DFT results

At the PBEsol on r2SCAN+rVV10 geometries level, a short-circuited TiN(111)/Hf0.5Zr0.5O2(001)/TiN(111) capacitor with a polar Pca2_1 film and Ti-terminated electrodes (8 cation planes thick, ordered alloy, rock-salt TiN strained to fit the film, abrupt single-domain model, polarization counted from cubic fluorite, with Nb in place of all the outermost cations and 1/2 O added for each outermost cation at its top interface, polarized toward the top interface) (remark: not checked against measurements; the reference film became distorted at an interface) shows a change in conduction band offset at the top electrode relative to the stoichiometric interface of 0.82 eV.
According to DFT (r2SCAN), a Mn atom occupying an Al lattice site in AlInP2 in P-4m2, #115 has a Q_Bader(Mn), q = +1 of 1.02 e, a Q_Bader(Mn), q = 0 of 1.03 e and a Q_Bader(Mn), q = -1 of 1.02 e.
According to DD-PBE0 on HSE06 geometries, a Ca atom occupying a Hf lattice site paired with a W atom occupying a Hf lattice site in monoclinic hafnium dioxide (charge -1, spin 1/2, about C1 symmetry, nucleus: Hf with 7 O at 2.04 to 2.23 Å, 3.41 Å from the atom with the most spin) (remark: hardly checked against measurements for such a metal; the isotropic part lacks core polarization) has an A_iso(¹⁷⁷Hf) of 25.4 MHz and a ¹⁷⁷Hf anisotropic hyperfine parameter b (A∥ = a + 2b) of 0.82 MHz.
According to RPBE ΔSCF on r2SCAN+rVV10 geometries, an As atom (bonded to 3 H, and to Pt of the surface) of intact adsorbed AsH3 on adsorbate-free Pt(111) (surface coverage 0.94 nm⁻²) (remark: not checked against measurements; at best metastable, as a reacted form is lower) has an EB(As 3d5/2) + Φ(adsorbate-free surface) − EB(As 3d5/2 of As bonded to 3 H in gas-phase AsH3) of -0.80 eV.
At the transition-state theory on r2SCAN+rVV10 with PBEsol's prefactor level, an isolated Cu adatom at the B-type step (triangular microfacet) on Ru(0001) (remark: this method missed its lab check on barriers; the program warned about an electronic state; the slab's magnetism may be an artefact) shows a Γ_hop per path for step descent at 100 °C of 18000 s⁻¹.
At the DFT (r2SCAN) level, a Ga atom (bonded to 4 O; to 5 O without the defect; 3.08 Å from the defect) at an O vacancy holding one H (charge -1; as H on metal; the missing O was bonded to 1 Ga and 3 Zn; nearest metals Ga at 1.6 Å, Zn at 1.8 Å, Zn at 2.1 Å, Zn at 2.7 Å and Ga at 3.2 Å) in amorphous gallium zinc oxide with an atomic Ga:Zn ratio of 1:5 (remark: such values missed their lab check; a learned potential made the glass; metals trap two of the electrons, and in HSE06 such forms are almost never as stable as charge +1) shows a ⁷¹Ga C_Q of -17.0 MHz and an asymmetry parameter of the nuclear quadrupole interaction of 0.74.
According to rev-vdW-DF2, C2H4 adsorbed on N-precovered Ir(111) with 5.8 N atoms per nm² (lateral cell area: 1.03 nm²) has a q_ads (Bader) of -0.05 e, a work-function difference between the surface with and without the adsorbate of -0.39 eV and a highest unscaled harmonic adsorbate frequency ω_max of 3047 cm⁻¹.
At the DFT (r2SCAN) level, an O atom (bonded to 2 In and 2 Zn; to 2 In and 1 Zn without the defect; 3.48 Å from the defect) at interstitial H (charge -1; as a hydroxyl; nearest metals Zn at 2.5 Å, In at 2.5 Å, Zn at 2.5 Å, In at 2.9 Å and Zn at 3.1 Å) in amorphous In-Zn oxide (In:Zn = 2:1) (remark: such values missed their lab check; a learned potential made the glass; it may ionize in a larger cell; metals trap two of the electrons, and in HSE06 such forms are almost never as stable as charge +1) shows a C_Q(¹⁷O) of -4.25 MHz and an asymmetry parameter of the nuclear quadrupole interaction of 0.67.